First-principles data

amorphous phase of InGaZnO4 (3 K/ps quench), O atom (bonded to 2 In and 1 Ga at 1.83 to 2.15 Å), pristine, quenched model 7; HSE06 on r²SCAN geometries (remark: such values missed their lab check; a learned potential made the glass); ¹⁷O C_Q 4.86 MHz